DFT results

trigonal TiReSSe₃ (P3m1); BEEF-vdW; cell volume per atom 21.5 Å3/atom
orthorhombic Mg₂CdO₃ (Immm); GGA-PBEsol; enthalpy of formation -1.57 eV atom⁻¹
monoclinic K₂AcLaTe₄ (P2/m); GGA-PBEsol; static dielectric constant ε0 12.8
monoclinic SnPbGe₇Si (Cm); r²SCAN+SOC; near-Fermi-level density of states (DOS, window half-width ≈ 0.4 eV) 0.059 states/eV per atom